{"compound": "monoclinic ordered CsInTe0.5S1.5", "space_group": "No. 15", "method": "r²SCAN+rVV10", "formation energy [eV atom⁻¹]": -1.10}
{"compound": "cubic La4Pd3", "space_group": "No. 220", "method": "r²SCAN", "formation energy [eV atom⁻¹]": -0.71}
{"compound": "hexagonal Co7Pt", "space_group": "No. 187", "method": "r²SCAN", "formation energy [eV atom⁻¹]": -0.01}
{"compound": "trigonal PrNiSbO6", "space_group": "No. 149", "method": "r²SCAN", "formation energy [eV atom⁻¹]": -1.98}
{"compound": "Ca4Nb2O9", "space_group": "P3c1", "method": "r²SCAN", "formation energy [eV atom⁻¹]": -3.22}
{"compound": "orthorhombic tungsten(IV) sulfide", "space_group": "No. 58", "method": "r²SCAN+rVV10", "formation energy [eV atom⁻¹]": -0.53, "expt.": "WS2 (hexagonal, P63/mmc): formation enthalpy -259.4 kJ/mol (298 K)"}
{"compound": "Sc2TaC2N", "space_group": "P-3m1", "method": "r²SCAN", "formation energy [eV atom⁻¹]": -1.26}
{"compound": "Rb2PbO3", "space_group": "Cmc21", "method": "r²SCAN", "formation energy [eV atom⁻¹]": -1.35}